DFT results

Q: What does PET-MAD (a learned potential) give for a (112̄2) Ru GB with C solute in interstitial void 2?
A: The segregation energy normalised per defect is -0.0348 eV, the specific grain-boundary energy is 0.511 J m⁻² and the excess volume per unit area is 0.343 Å.

Task: estimate the PET-MAD (a learned potential) result for a (20-23) grain boundary in Ru with O in hole 1 and O in hole 3.
Answer: segregation energy normalised per defect -1.32 eV and excess volume per unit area 0.692 Å

Q: What does PET-MAD (a learned potential) give for the Σ19(331) Cu GB (variant 2) with O_i at site 1?
A: The segregation energy normalised per defect is -0.877 eV, the specific grain-boundary energy is 0.591 J m⁻² and the excess volume per unit area is 0.409 Å.

Q: What does LDA (Quantum ESPRESSO, on a learned potential's structure) give for a Σ27(115) copper grain boundary with sulfur replacing the host atom at the crowded site?
A: The segregation energy normalised per defect is -0.353 eV and the specific grain-boundary energy is 0.536 J m⁻².

Q: What does LDA (VASP, on a learned potential's structure) give for a (11-23) grain boundary in Ru with S in hole 1?
A: The segregation energy normalised per defect is -2.08 eV and the specific grain-boundary energy is 0.869 J m⁻².

Task: estimate the PET-MAD (a learned potential, grain ang: 18, relaxed ang: 13) result for a Σ27(115) grain boundary in Cu with its tight atom taken out, in a 3-fold cell.
Answer: segregation energy normalised per defect -0.432 eV, specific grain-boundary energy 1.02 J m⁻² and excess volume per unit area 0.248 Å

Q: What does r2SCAN meta-GGA give for a Σ5(210) grain boundary in copper with one carbon atom in interstitial position 1, another replacing the host atom at the large-volume site, and the host atom at the small-volume site removed?
A: The segregation energy normalised per defect is -1.25 eV, the specific grain-boundary energy is -1.87 J m⁻², the excess volume per unit area is 1.73 Å and the specific GB resistivity γ is 1.993 fΩ m².

Q: What does PET-MAD (a learned potential) give for a 2-fold supercell of the second variant of the (101̄3) grain boundary in ruthenium with the atom at its most crowded site removed?
A: The segregation energy normalised per defect is -0.829 eV, the specific grain-boundary energy is 1.43 J m⁻² and the excess volume per unit area is 0.271 Å.